First-principles data

the study of adsorption in BEEF-vdW (on RPBE's structures) predicts that the (100) face of pyrite-type CuSe2 has a spread of the adsorption energy of O over BEEF-vdW's ensemble of 0.18 eV, a spread of the adsorption energy of OOH over BEEF-vdW's ensemble of 0.36 eV and a spread of the adsorption energy of O less that of OOH over BEEF-vdW's ensemble of 0.25 eV. the study of adsorption in BEEF-vdW (on RPBE's structures) predicts that the (001) face of Zr3Si2S (Pmmn, No. 59) (slab: large) has a spread of the adsorption energy of O over BEEF-vdW's ensemble of 0.31 eV.